Calculated properties

compound  symmetry  case  method  remark  ²⁷Al isotropic hyperfine coupling constant [MHz]  ²⁷Al anisotropic hyperfine constant b (A∥ = a + 2b) [MHz]
alpha-alumina  R-3c  C atom occupying an Al lattice site paired with a Mg atom occupying an Al lattice site, charge +1, spin 1/2, about C1 symmetry, nucleus: Al with 6 O at 1.82 to 1.99 Å, 1.82 Å from the atom with the most spin  DD-PBE0 on HSE06 geometries  the isotropic part lacks core polarization  -27.9  1.43
wurtzite AlN  P63mc  Au on Al's site, charge -1, spin 1/2, about C3v symmetry, nucleus: Al with 4 N at 1.84 to 1.91 Å, 3.09 Å from the atom with the most spin, mean of 3 alike  DD-PBE0 on HSE06 geometries  the isotropic part lacks core polarization  2.57  0.79